crystal & symmetry & system & method & remark & specific surface energy [J/m²] \\
\hline
sodium thallide & #221 & (110) facet, t$_{film}$ = 16.3 Å & vdW-DF2 & doubtful: it includes the strain energy of another functional's geometry & 0.35 \\